DD-PBE0 on HSE06 geometries gives substitutional aluminum adjacent to substitutional boron in C (#227) (charge -1, spin 1/2, about C3v symmetry, nucleus: C with 1 B at 1.54 Å and 3 C at 1.54 Å, 1.54 Å from the atom with the most spin, mean of 3 alike) an isotropic ¹³C hyperfine coupling a of -10.3 MHz, an axial ¹³C hyperfine coupling b (A∥ = a + 2b) of 2.80 MHz and a net spin on the atom (in its Voronoi cell) of 0.019 electrons.
rev-vdW-DF2 predicts that the band of the Sn-O stretch of OH bonded to Sn (the higher in wavenumber of 2 such; one mode per cell) at the reacting site before the step Sn-O-H* + HfCl4 → Sn-O-HfCl3* + HCl (earlier: SnCl4 binds at O-H and loses Cl as HCl, then H2O replaces the grafted group's Cl with OH, releasing HCl (three times)) on α-cristobalite SiO2(101) slab bearing 4.9 single silanols (≡Si-OH) per square nanometer of surface (1.6 nm² surface cell) (remark: such values missed their lab check in r2SCAN+rVV10) has a harmonic wavenumber of 597 cm-1.
LAK on r2SCAN geometries gives a Ga atom (bonded to 5 O; 3.69 Å from the defect) at an O vacancy (charge 0; the missing O was bonded to 3 Ga; nearest metals Ga at 1.6 Å, Ga at 1.8 Å, Ga at 2.1 Å, Ga at 3.1 Å and Ga at 3.3 Å) in amorphous Ga2O3 (remark: such values missed their lab check; a learned potential made the glass; the sign means little, as η is near 1) a quadrupole coupling C_Q of ⁷¹Ga of 17.1 MHz.
rev-vdW-DF2 predicts that Si2H6(ads) → SiH3SiH2(ads) + H(ads) on Si-terminated IrSi(011), axes b < a < c, at an Cl precoverage of 8.9 nm⁻² (supercell area of 1.57 nm²) (remark: this method missed its lab check on clean surfaces' barriers; it binds differently on the clean surface) has an energy of the transition state less that on the clean surface, both relative to the gas of 0.54 eV.
r2SCAN with semicore states predicts that an O atom (bonded to 1 In and 2 Ga at 1.83 to 2.25 Å) in indium gallium oxide (amorphous, 1 In per 2 Ga) (quenched, defect-free, sample ID 4) (remark: such values missed their lab check; a learned potential made the glass) has a quadrupole coupling C_Q of ¹⁷O of 5.23 MHz.
r2SCAN with semicore states predicts that an In atom (bonded to 5 O at 2.12 to 2.25 Å) in indium zinc oxide (amorphous, 2 In per 1 Zn) (quenched, defect-free, sample ID 4) (remark: such values missed their lab check, which had only other elements; a learned potential made the glass) has a quadrupole coupling C_Q of ¹¹⁵In of 203 MHz.
r2SCAN predicts that an In atom (bonded to 4 O; to 6 O without the defect; 2.69 Å from the defect) at an O vacancy (charge +2; the missing O was bonded to 3 In and 1 Zn; nearest metals In at 2.1 Å, In at 2.4 Å, In at 2.7 Å, Zn at 2.8 Å and Zn at 3.4 Å) in a-In–Ga–Zn–O with cation ratio In:Ga:Zn = 2:1:3 (remark: not checked against measurements; a learned potential made the glass; includes a lasting rearrangement of the glass; without the cell's charged background, about 0.2 eV higher per unit of positive charge; with the core hole its sign may differ) has an initial-state In 1s binding-energy shift (relative to its element's mean in the defect-free film) of -0.20 eV and an initial-state In 1s binding-energy shift (relative to the same atom without the defect) of 0.06 eV.
transition-state theory with Eckart tunneling on r2SCAN-D4//ωB97X-D3(BJ) predicts that the gas-phase protonolysis AlH(CH3)2 + CH3C(O)OH → AlH(CH3C(O)O)(CH3) + CH4 (remark: the same calculation in ωB97M-V missed its lab check on rates; in ωB97M-V at 300 °C it's limited by collisions, so only an upper bound; overstated, as the saddle lies below the reactants) has a log10 of the rate constant in cm³ molecule⁻¹ s⁻¹ (100 °C, high-pressure limit) of -9.4, a log10 of the rate constant in cm³ molecule⁻¹ s⁻¹ (200 °C, high-pressure limit) of -9.3, a log10 of the rate constant in cm³ molecule⁻¹ s⁻¹ (300 °C, high-pressure limit) of -9.3 and a log10 of the rate constant in cm³ molecule⁻¹ s⁻¹ (400 °C, high-pressure limit) of -9.3.
harmonic transition-state theory on rev-vdW-DF2 gives C2H5* dissociating to CH3* + CH2* on Al/Cu-terminated θ-CuAl2 (101) (remark: this method missed its lab check on barriers) a log10 of the forward rate constant in s⁻¹ (200 °C) of -7.0, a log10 of the forward rate constant in s⁻¹ (300 °C) of -3.5, a log10 of the forward rate constant in s⁻¹ (400 °C) of -1.0 and a log10 of the backward rate constant in s⁻¹ (300 °C, per site at unit coverages) of -0.9.
ωB97M-V//ωB97X-D3(BJ) predicts that the gas-phase reaction of Al(N(CH3)2)3 with Si2H6 to form Al(N(CH3)2)2(SiH3) and SiH3N(CH3)2 has a Eckart tunneling factor at the highest transition state (100 °C) of 1, a Eckart tunneling factor at the highest transition state (200 °C) of 1, a Eckart tunneling factor at the highest transition state (300 °C) of 1 and a Eckart tunneling factor at the highest transition state (400 °C) of 1.
rev-vdW-DF2 gives the band of the O-H stretch of OH bonded to Ga (one mode per cell) at the reacting site after the step O-H* + O-AlMe2* → (O)2AlMe* + CH4 (earlier: AlMe3 monomer binds at O-H and loses Me as CH4) on a-InGaZnO4 with 6.9 surface OH sites per nm² (1.2 nm² surface cell) (remark: one small patch, and a learned potential made the glass; the product may have lower forms) a mean length of the stretching bonds of 0.973 Å.
LDA predicts that polar o-phase ZrO2 (Pca21, No. 29) with Se at an anion-site fraction of 3.12% (fully relaxed Zr32O62Se2 supercell) (remark: not checked against measurements) has a Hill bulk modulus of 207 GPa and a Hill shear modulus of 84 GPa.
PBEsol ΔSCF on r2SCAN+rVV10 geometries gives a surface Zr atom (bonded to 6 O, and to O of the adsorbate; 1.1 Å below the adsorbate-free surface's top heavy atom) beside the adsorbed product of the step O-H* + Ti(OiPr)4 → O-Ti(OiPr)3* + iPrOH on hydroxylated monoclinic ZrO2(001), with 7.5 bridging OH per nm² (coverage 0.93 per nm²) (remark: its lab check passed, but had no case like this; its calibration, in a metal, may not carry over; the product may have lower forms; less sure for a transition metal in a compound) a core-level Zr 3d5/2 binding energy (from the vacuum level of the adsorbate-free surface, calibrated to one measured line) of 186.13 eV.
TASK on r2SCAN geometries gives cubic In2O3 (space group Ia-3) in which I replaces 1.04% of the O atoms (4.8×10²⁰ cm⁻³) (non-SOC calculation, ordered array of neutral impurities, host at its undoped r2SCAN lattice constants) (remark: not checked against measurements) a Fermi level above the conduction band edge of 0.758 eV.
HSE06 gives hafnium at the aluminum position adjacent to silicon at the aluminum position in alpha-Al2O3 (#167) (charge +1, spin 1/2, about C3 symmetry, nucleus: Al with 6 O at 1.83 to 2.05 Å, 3.37 Å from the atom with the most spin, mean of 3 alike) (remark: this charge is never the stable one) a quadrupole coupling eQVzz/h of ²⁷Al of 3.88 MHz, a field-gradient asymmetry η of 0.08, a net spin on the atom (in its Voronoi cell) of 0.002 electrons and a net p spin on the atom (in its PAW sphere) of 0.001 electrons.
r2SCAN predicts that the substitutional-interstitial V-N pair (V on the Cu site) in Cu (#225) (108-site supercell, pair separation 3.04 Å, 3 common host neighbors, N coordinated by 6 Cu) has a shortest N-Cu distance of 1.91 Å.
HSE06 gives manganese at the gallium position adjacent to beryllium at an interstitial site in Ga1 N1 (charge +1, spin 5/2, about Cs symmetry, nucleus: Ga with 4 N at 1.91 to 1.97 Å, 3.21 Å from the atom with the most spin) (remark: the isotropic part lacks core polarization) a principal ⁶⁹Ga hyperfine value (smallest in size) of 11.5 MHz, a principal ⁶⁹Ga hyperfine value (middle in size) of 12.1 MHz and a principal ⁶⁹Ga hyperfine value (largest in size) of 14.5 MHz.
BEEF-vdW on rev-vdW-DF2 geometries predicts that an ordered monolayer of the silanetriol C12H25F3O3Si (O-H* + R-Si(OH)3 → O-Si(OH)2R* + H2O, R = 12,12,12-trifluorododecyl) on β-Si3N4(0001) with 6.0 OH and 6.0 NH per nm² (2 molecules per nm², 1 per cell) (remark: not checked against measurements; the silanes aren't cross-linked; the uncoated surface has a lower, rebuilt form) has a reaction energy per molecule (from the uncoated surface and the gas, negative if favourable) of -1.37 eV.
optB88-vdW on rev-vdW-DF2 geometries gives an ordered monolayer of the carboxylic acid C7HF5O2 (R-COOH → RCOO* + ½ H2, R = pentafluorophenyl) on bare Ir(111) (2.62 molecules per nm², 1 per cell) (remark: not checked against measurements; noisy by about 0.05 eV) a work function of the uncoated surface of 5.77 eV.
ωB97M-V//ωB97X-D3(BJ) gives the NbF5···CH3CH2OH precursor complex on the gas-phase protolysis pathway to Nb(CH3CH2O)F4 + HF (multiplicity = 1) (remark: not checked against measurements) an enthalpy at 298 K relative to the separated reactants of -99.0 kJ/mol.
r2SCAN+rVV10 predicts that the etch step CCl4(g) → CCl3 (near the surface, with no covalent bond to it) + Cl (on 1 Ti), with the surface's Ti-O and Ti-O parted, where the CCl3 is held as a cation (CCl4 breaking its C-Cl bond) on bare anatase TiO2(001) (1.28 nm² cell) (remark: not checked against measurements; the saddle may be that of another motion; the surface is metastable, as it has a lower form) has an activation barrier (from the adsorbed state) of 0.89 eV, a transition-state energy (relative to the separated reactants) of 0.29 eV, a reverse barrier of 0.32 eV and an overall barrier (largest rise from any state to a later one) of 0.89 eV.
harmonic transition-state theory on RPBE//rev-vdW-DF2 predicts that the reaction H2* → 2 H* on Co/Si-terminated CoSi(100) precovered with 8.5 Cl per nm² (1.17 nm² cell) (remark: the surface itself rearranges) has a log10 of the backward rate constant in s⁻¹ (300 °C, per site at unit coverages) of 10.4.
r2SCAN on r2SCAN+rVV10 geometries gives an O atom (in C5HF6O2; bonded to C, and to Zn of the surface) of reacted hexafluoroacetylacetone (enol) (split into C5HF6O2 (on Zn) and H (on O)) on hydroxylated wurtzite ZnO(10-10), with 3.0 terminal OH, 3.0 bridging OH and 3.0 H2O per nm² (coverage 0.75 per nm²) (remark: other products may be lower) a Bader charge of O (ground state) of -1.20 e, a Bader charge of O (with the core hole, counting its charge) of -0.73 e and an adsorbate's gain of Bader electrons with the core hole (which overstates the charge transfer) of 0.15.
LDA gives polar o-Hf0.5Zr0.5O2 with 6.25% of the cations replaced by Lu and 1.56% of the O sites left vacant as compensation ((111) film, -2% biaxial strain, Hf15Zr15Lu2O63 SQS cell, homogeneous polarization switching with polar and spacer layers interchanged) (remark: the same calculation in r2SCAN+rVV10 missed its lab check; real films switch at far lower fields) an intrinsic coercive field from the path's steepest slope (forward) of 8.7 MV/cm and an intrinsic coercive field from the path's steepest slope (backward) of 7.2 MV/cm.
LAK on r2SCAN geometries predicts that an O atom (bonded to 2 In, 1 Ga and 1 Zn; 3.57 Å from the defect) at an O vacancy (charge +2; the missing O was bonded to 1 In, 1 Ga and 1 Zn; nearest metals In at 2.3 Å, Zn at 2.7 Å, Zn at 2.7 Å, Ga at 3.2 Å and Ga at 3.4 Å) in a-In–Ga–Zn–O with cation ratio In:Ga:Zn = 4:2:3 (remark: such values missed their lab check; a learned potential made the glass; includes a lasting rearrangement of the glass) has a quadrupole coupling C_Q of ¹⁷O of 3.06 MHz.
PBEsol gives Ag on Zr's site at the prismatic ⟨a⟩ edge dislocation in Zr (P63/mmc) (Burgers vector 1/3⟨11-20⟩, line along [0001], glide plane (1-100), one defect per 10.2 Å of line) a distance from Ag to its nearest atom (at the core) of 2.81 Å, a Löwdin charge of Ag (at the core) of 0.54 e, a distance of its best site from the core's centre of 1.7 Å and an excess Voronoi volume of its best site in the clean core of -4.2 %.
LAK on r2SCAN geometries gives zinc-doped cubic BN (space group F-43m), 3.12% B-site substitution, 2.7×10²¹ cm⁻³ (non-SOC calculation, ordered array of neutral impurities, host at its undoped r2SCAN lattice constants) (remark: not checked against measurements; its carriers are neither clearly free nor bound) a shift of the conduction band edge on doping (aligned at the host's cores) of 0.095 eV, a spectral weight kept by the conduction band edge of 96 %, a share of the conduction band edge on Zn of 4.3 % and a spin splitting of the conduction band edge (minority minus majority) of 0.005 eV.
ωB97X-D3(BJ) predicts that gaseous GaCl2(iPr-amd)⁻ (doublet, anion of: dichloro(N,N'-diisopropylacetamidinato)gallium) has a zero-point energy of 6.718 eV.
LAK on r2SCAN geometries gives a Ga atom (bonded to 4 O; 3.70 Å from the defect) at interstitial H (charge -1; as H on metal; nearest metals Zn at 1.6 Å, Ga at 1.9 Å, Ga at 2.9 Å, Ga at 2.9 Å and Ga at 3.0 Å) in amorphous Ga-Zn oxide (Ga:Zn = 2:1) (remark: such values missed their lab check; a learned potential made the glass; usually not the lowest form at this charge) a quadrupole coupling C_Q of ⁷¹Ga of 14.0 MHz.
HSE06 gives aluminum at the germanium position adjacent to aluminum at the germanium position in alpha-quartz GeO2 (#152) (energetically preferred configuration in each charge state) (remark: the pair may not be bound; the supercell may bias an open shell's anisotropy; not checked against measurements) a transition level above the valence band top at a hydrostatic volume change of -1.5% (-1/-2) of 3.116 eV, a transition level above the valence band top at a hydrostatic volume change of +1.5% (-1/-2) of 3.145 eV, a transition level above the valence band top at -2% biaxial strain in the (001) plane (-1/-2) of 3.086 eV, a transition level above the valence band top at +2% biaxial strain in the (001) plane (-1/-2) of 3.149 eV, a transition level above the valence band top at -1% strain under uniaxial stress along [100] in the most favourable orientation (-1/-2) of 3.130 eV and a transition level above the valence band top at +1% strain under uniaxial stress along [100] in the most favourable orientation (-1/-2) of 3.138 eV.
PBEsol on rescaled r2SCAN geometries predicts that the Ti-F pair (Ti on Al's site and F off-centre on a vacant Al site) in Al (Fm-3m) (108-site supercell, 4.19 Å apart, on lattice sites 2.82 Å apart, sharing no host neighbours, F beside 3 Al) (remark: the same calculation in r2SCAN missed its lab check on indium's pairs in Cu and Ag; may include binding to the vacancy beside F; the interaction reaches far, so further shells and periodic images may matter) has a binding energy (positive if they attract) of -0.196 eV.
r2SCAN+rVV10//rev-vdW-DF2 predicts that BH2 adsorbed on Mo(321) precovered with 3.0 (CH3)3CN per nm² (1.67 nm² cell) (remark: the same calculation in rev-vdW-DF2 missed its lab check on clean surfaces; the layer rearranges into a lower form than its reference; the search may have missed a lower arrangement of the layer) has a formation energy (against BH3(g) and H2(g)) of -3.16 eV.